Calculated properties

crystal; space group; theory; remark; formation energy [eV/atom]
Mg2La3LuO8; Amm2; LAK; doubtful: it includes the strain energy of another functional's geometry; -3.5